Calculated properties

With r2SCAN, we obtain for an O atom (bonded to 4 In; to 3 In and 1 Zn without the defect; 3.71 Å from the defect) at an O vacancy holding one H (charge +1; as H on metal; the missing O was bonded to 2 In and 2 Ga; nearest metals Ga at 1.8 Å, Ga at 2.1 Å, In at 2.5 Å, In at 2.5 Å and Zn at 3.2 Å) in amorphous indium gallium zinc oxide with an atomic ratio of In:Ga:Zn = 4:2:3 (remark: such values missed their lab check; a learned potential made the glass) a ¹⁷O QCC (C_Q) of -2.48 MHz and a ηQ of 0.46.

With LAK on r²SCAN geometries, we obtain for an O atom (bonded to 1 In, 1 Ga and 1 Zn; 2.95 Å from the defect) at an O vacancy (charge 0; the missing O was bonded to 3 In and 1 Ga; nearest metals In at 1.8 Å, In at 2.0 Å, In at 2.2 Å, Ga at 2.4 Å and Ga at 3.3 Å) in amorphous InGaZnO4 (remark: such values missed their lab check; a learned potential made the glass) a ¹⁷O QCC (C_Q) of 2.81 MHz.

Calculations on an O atom (bonded to 1 In, 1 Ga and 2 Zn; 2.92 Å from the defect) at interstitial H (charge +1; as a hydroxyl; nearest metals Ga at 2.5 Å, Zn at 2.6 Å, In at 2.8 Å, In at 2.8 Å and In at 3.0 Å) in amorphous indium gallium zinc oxide with an atomic ratio of In:Ga:Zn = 2:2:1 with HSE06 on r²SCAN geometries (remark: such values missed their lab check; a learned potential made the glass) yield a ¹⁷O QCC (C_Q) of 2.29 MHz.

With LAK on r²SCAN geometries, we obtain for an O atom (bonded to 1 In and 3 Zn; 3.57 Å from the defect) at interstitial H (charge -1; as a hydroxyl; nearest metals In at 2.5 Å, Zn at 2.7 Å, Zn at 2.7 Å, Zn at 2.7 Å and Zn at 2.7 Å) in amorphous indium gallium zinc oxide with an atomic ratio of In:Ga:Zn = 1:1:4 (remark: such values missed their lab check; a learned potential made the glass; metals trap two of the electrons, and in HSE06 such forms are almost never as stable as charge +1; includes a lasting rearrangement of the glass; the sign means little, as η is near 1) a ¹⁷O QCC (C_Q) of 1.26 MHz.